compound & symmetry & system & theory & remark & result \\
\hline
scheelite lanthanum niobate(001) slab & - & slab thickness = 11.7 Å & PBE & - & electron affinity 2.99 eV \\
Al2CS & R3m, #160 & Cl at the S position, site fraction 1/7 & rVV10 & doubtful & cell spin magnetic moment 0.096 μB; largest on-site spin moment 0.002 μB \\
Si4Ge3C & P-42m, #111 & with -3% equibiaxial strain applied parallel to (001) & r2SCAN & - & DOS within ~0.4 eV of E_F 0.070 states/eV per atom \\
BaNa2S2(11-20) slab & P-3m1, #164 & slab thickness = 6.8 Å & HSE06@PBE & - & calculated band gap E_g 2.94 eV \\
dicobalt boride(101) slab & I4/mcm, #140 & slab thickness = 4.8 Å & PBEsol & - & magnetic moment 0.72 μ_B/atom \\
wolframite-type magnesium tungsten oxide(010) slab & - & slab thickness = 17.3 Å & HSE06 & - & electron affinity 3.23 eV \\
Ag2BrCl & P4/mmm, #123 & - & PET-OMAD-S (machine-learned potential) & - & volume per atom 21.6 Å³ per atom \\
C15 yttrium dialuminide & - & neutral Y on the Al site, 24-atom simulation cell, Al-rich chemical potentials & SCAN & doubtful: it includes the strain energy of another functional's geometry & E_f 3.78 eV \\